We ran r2SCAN on YMgAg2 (Fm-3m) and found that its bulk modulus is 71 GPa.